First-principles data

La7Pt3 [P63mc, no. 186] by r²SCAN -> G-modulus 14 GPa, Young modulus 39 GPa